First-principles data

## PrYO2 (space group R-3m)
DFT-r2SCAN results
remark: doubtful: the cell isn't fully relaxed
heat of formation: -3.17 eV per atom

## Ni4ZnAs3 (space group P-6m2)
DFT-PBEsol results
heat of formation: -0.25 eV per atom

## BeZnTe2 (space group I-42d)
PET-OMat-S+D3(BJ) (machine-learned potential) results
heat of formation: -0.35 eV per atom

## NbRh2Al (space group Fm-3m)
PET-MAD-S 1.6 (machine-learned potential) results
heat of formation: -0.68 eV per atom

## SrCa5S2Se4 (space group C2/m)
DFT-PBEsol results
heat of formation: -2.10 eV per atom

## BaAu2TiTe4 (space group I222)
DFT-PBEsol results
heat of formation: -0.60 eV per atom

## Na2InAlS4 (space group I-4)
PBEsol+D3(BJ) results
remark: doubtful: it relaxed to a cell whose proportions differ from the given one's by over 8%
heat of formation: -1.13 eV per atom

## Ba3SrO3 (space group R3m)
DFT-r2SCAN results
heat of formation: -2.28 eV per atom

## SrGa2P2 (space group R-3m)
DFT-HSE06 results
heat of formation: -0.75 eV per atom

## Ni2AgIn3 (space group Cmmm)
MACE-MPA-0 (machine-learned potential) results
heat of formation: -0.10 eV per atom

## YNiAuZn (space group R3m)
DFT-HSE06 results
heat of formation: -0.50 eV per atom

## NaGaSnO4 (space group I-4)
DFT-PBEsol results
heat of formation: -1.69 eV per atom

## AgAuIn2S4 (space group I-4)
DFT-PBEsol results
heat of formation: -0.37 eV per atom

## Pb2MgCrO6 (space group I4/m)
DFT (LDA) results
remark: doubtful: it includes the strain energy of another functional's geometry
heat of formation: -2.01 eV per atom

## LuNbO4 (space group F-43m)
SevenNet-0 (machine-learned potential) results
heat of formation: -2.95 eV per atom

## CuAu2Zn (space group P4/mmm)
DFT-PBEsol results
heat of formation: -0.15 eV per atom

## Hf2InN (space group P63/mmc)
DFT-HSE06 results
remark: doubtful: it includes the strain energy of another functional's geometry
heat of formation: -1.08 eV per atom

## YScCuNi (space group F-43m)
DFT (LDA) results
heat of formation: -0.32 eV per atom

## RhPtZnCd (space group Pmmm)
MS0 results
heat of formation: -0.23 eV per atom

## LaRuZnB2 (space group I-4m2)
mBEEF results
heat of formation: -0.11 eV per atom

## Rb2MnI5Br (space group I4mm)
SevenNet-l3i5 (machine-learned potential) results
heat of formation: -1.01 eV per atom

## RbNaPtH2 (space group R3m)
DFT-r2SCAN results
heat of formation: -0.30 eV per atom

## CsTlSnCl5Br (space group Imm2)
DFT-HSE06 results
heat of formation: -1.34 eV per atom

## GeSi8C (space group R3m)
DFT-HSE06 results
heat of formation: 0.22 eV per atom